{"formula": "PbFCl-type EuBrF", "sg": "P4/nmm", "xc": "r2SCAN+U, with Eu²⁺ and U = 5 eV", "energy position of the first unoccupied 4f state from r²SCAN+U [eV]": 12.5, "uppermost filled 4f level position calculated with r2SCAN + Hubbard U [eV]": 1.9}
{"formula": "EuNiGa2", "sg": "Cmcm", "xc": "r2SCAN+U, with Eu²⁺ and U = 5 eV", "energy position of the first unoccupied 4f state from r²SCAN+U [eV]": 8.8, "uppermost filled 4f level position calculated with r2SCAN + Hubbard U [eV]": -1.4}
{"formula": "Eu2Pd5AuH", "sg": "Amm2", "xc": "r2SCAN+U, with Eu²⁺ and U = 5 eV", "energy position of the first unoccupied 4f state from r²SCAN+U [eV]": 9.4, "uppermost filled 4f level position calculated with r2SCAN + Hubbard U [eV]": -0.6}
{"formula": "Eu2HF3", "sg": "P21/m", "xc": "r2SCAN+U, with Eu²⁺ and U = 5 eV", "energy position of the first unoccupied 4f state from r²SCAN+U [eV]": 12.6, "uppermost filled 4f level position calculated with r2SCAN + Hubbard U [eV]": 1.8}
{"formula": "Eu2PCl", "sg": "R-3m", "xc": "r2SCAN+U, with Eu²⁺ and U = 5 eV", "energy position of the first unoccupied 4f state from r²SCAN+U [eV]": 9.3, "uppermost filled 4f level position calculated with r2SCAN + Hubbard U [eV]": -0.8}
{"formula": "EuPd2Au", "sg": "P4/mmm", "xc": "r2SCAN+U, with Eu²⁺ and U = 5 eV", "energy position of the first unoccupied 4f state from r²SCAN+U [eV]": 9.3, "uppermost filled 4f level position calculated with r2SCAN + Hubbard U [eV]": -0.7}
{"formula": "EuSe2", "sg": "I4/mcm", "xc": "r2SCAN+U, with Eu²⁺ and U = 5 eV", "energy position of the first unoccupied 4f state from r²SCAN+U [eV]": 8.9, "uppermost filled 4f level position calculated with r2SCAN + Hubbard U [eV]": -1.3}
{"formula": "EuHfS3", "sg": "Pnma", "xc": "r2SCAN+U, with Eu²⁺ and U = 5 eV", "energy position of the first unoccupied 4f state from r²SCAN+U [eV]": 10.6, "uppermost filled 4f level position calculated with r2SCAN + Hubbard U [eV]": 0.4}
{"formula": "EuYF5", "sg": "P4/nbm", "xc": "r2SCAN+U, with Eu²⁺ and U = 5 eV", "energy position of the first unoccupied 4f state from r²SCAN+U [eV]": 14.8, "uppermost filled 4f level position calculated with r2SCAN + Hubbard U [eV]": 3.8}
{"formula": "EuBrCl", "sg": "P4/nmm", "xc": "r2SCAN+U, with Eu²⁺ and U = 5 eV", "energy position of the first unoccupied 4f state from r²SCAN+U [eV]": 11.1, "uppermost filled 4f level position calculated with r2SCAN + Hubbard U [eV]": 0.8}
{"formula": "SrEu(CO3)2", "sg": "R-3", "xc": "r2SCAN+U, with Eu²⁺ and U = 5 eV", "energy position of the first unoccupied 4f state from r²SCAN+U [eV]": 12.7, "uppermost filled 4f level position calculated with r2SCAN + Hubbard U [eV]": 2.1}
{"formula": "EuSO4", "sg": "P21/m", "xc": "r2SCAN+U, with Eu²⁺ and U = 5 eV", "energy position of the first unoccupied 4f state from r²SCAN+U [eV]": 13.3, "uppermost filled 4f level position calculated with r2SCAN + Hubbard U [eV]": 2.3}